PET-OMAD-S (machine-learned potential) run on ScNbB4 (P6/mmm) finished: mean atomic volume = 9 Å³/atom
LDA run on MgIn2H8 (P-3m1) finished: mean atomic volume = 13 Å³/atom
PBE+D3(BJ) run on TiZrTaNbS8 (P2/m), on the lattice of HfZrTaNbS8 (remark: doubtful) finished: near-Fermi-level density of states (DOS, window half-width ≈ 0.4 eV) = 0.423 states/eV per atom
GGA-PBEsol run on MnNiH4 (P4/mmm) finished: mass density = 5.785 g/cm³, mean NN distance = 1.754 Å, lattice constant a = 2.870 Å, unit-cell edge length c = 4.102 Å, average distance from the H site to the atoms in its nearest-neighbour shell = 1.750 Å